{"formula": "monoclinic HfO₂", "case": "Mo substituting for Hf, N↑ − N↓ equivalent to 0 μB at q = +2 and 1 μB at q = +1", "xc": "HSE06", "remark": "the host also self-traps holes; such energies were too low in their lab check", "vertical emission energy if radiative (hole capture at charge +1) [eV]": 1.03, "vertical photoionization energy (hole release from charge +2) [eV]": 2.90}